DFT results

r²SCAN gives tetragonal AlGa4As5 (I-4) a wavenumber of the lowest-lying optical phonon at the Brillouin zone centre (negative if imaginary) of 95.09 cm-1, a Tr(κ_L)/3 at room temperature of 32.79 W/(m K), a κ_L (⊥ c, 300 K) of 32.62 W/(m K), a lattice thermal conductivity parallel to c (300 K) of 33.13 W/(m K) and an average κ_L at room temperature (isotopically pure) of 33.28 W/(m K). MACE-MPA-0 (machine-learned potential) predicts that orthorhombic SnAg2BaS4 (I222) (uniaxial [010] strain of -1.2%) has a wavenumber of the lowest-lying optical phonon at the Brillouin zone centre (negative if imaginary) of 43.53 cm-1. PET-OMat-S (machine-learned potential) gives tetragonal B4P2AsSb (P-4m2) a wavenumber of the lowest-lying optical phonon at the Brillouin zone centre (negative if imaginary) of 127.2 cm-1. EAM (force field) gives tetragonal AlTa8 (I4/mmm) a wavenumber of the lowest-lying optical phonon at the Brillouin zone centre (negative if imaginary) of 65.67 cm-1. GGA-PBEsol predicts that tetragonal Au2RhTa (P4/mmm) has a wavenumber of the lowest-lying optical phonon at the Brillouin zone centre (negative if imaginary) of 40.77 cm-1. GGA-PBEsol gives tetragonal Al4Ga3InEu2Ba2 (I4mm) a wavenumber of the lowest-lying optical phonon at the Brillouin zone centre (negative if imaginary) of 56.94 cm-1. optB88-vdW gives tetragonal Bi2Mg2Sr (I4/mmm) ((001) in-plane biaxial strain of +2%) a wavenumber of the lowest-lying optical phonon at the Brillouin zone centre (negative if imaginary) of 44.38 cm-1. r²SCAN gives orthorhombic B19 NiTi a wavenumber of the lowest-lying optical phonon at the Brillouin zone centre (negative if imaginary) of 107.5 cm-1. GGA-PBEsol predicts that trigonal Mo2ZrSiC4 (P3m1) (+1% biaxial strain in (10-10), no Poisson relaxation) has a wavenumber of the lowest-lying optical phonon at the Brillouin zone centre (negative if imaginary) of 82.53 cm-1. PET-MAD-S 1.6+D3(BJ) (machine-learned potential) predicts that hexagonal AlCaAsO (P63mc) has a wavenumber of the lowest-lying optical phonon at the Brillouin zone centre (negative if imaginary) of 84.35 cm-1, a Tr(κ_L)/3 at room temperature of 9.785 W/(m K), a κ_L (⊥ c, 300 K) of 11.02 W/(m K), a lattice thermal conductivity parallel to c (300 K) of 7.314 W/(m K) and an average κ_L at room temperature (isotopically pure) of 9.859 W/(m K). SevenNet-l3i5 (machine-learned potential) gives tetragonal InB4N5 (I-4m2) a wavenumber of the lowest-lying optical phonon at the Brillouin zone centre (negative if imaginary) of 118.4 cm-1. r²SCAN gives tetragonal WCdBa2O6 (I4/m) (remark: doubtful: two programs disagree under PBEsol) a wavenumber of the lowest-lying optical phonon at the Brillouin zone centre (negative if imaginary) of 34.95 cm-1. BLYP gives rhombohedral SrBaF2 (R-3m) ((0001) in-plane biaxial strain of -1.5%) a wavenumber of the lowest-lying optical phonon at the Brillouin zone centre (negative if imaginary) of 65.18 cm-1. GGA-PBEsol predicts that orthorhombic ZnPb3Se4 (Amm2) has a wavenumber of the lowest-lying optical phonon at the Brillouin zone centre (negative if imaginary) of 14.60 cm-1. HSE predicts that hexagonal SnCuZr (P63mc) ((0001) in-plane biaxial strain of +1.5%) has a wavenumber of the lowest-lying optical phonon at the Brillouin zone centre (negative if imaginary) of 81.18 cm-1. GGA-PBEsol gives purple plague (Al2Au) (Fm-3m) a wavenumber of the lowest-lying optical phonon at the Brillouin zone centre (negative if imaginary) of 230.4 cm-1.